DFT results

Calculations on CsCu4P3 [R-3m] with MACE-MPA-0 (machine-learned potential) yield a volume of 19.2 Å³ per atom.

With PBEsol, we obtain for Al2NP [Cm] (remark: doubtful: the gap is so narrow that the bands may be crossed or inverted) a calculated bandgap of 0.11 eV.

With HSE12, we obtain for Cd6Se5Te [P3m1] a calculated direct band gap of 1.178 eV.

With r2SCAN, we obtain for Zn2Hg2SeS3 [P1] a CBM effective mass of 0.15 m_0.